[DFT (r2SCAN)] LaCuPb (P63mc): formation enthalpy = -0.55 eV per atom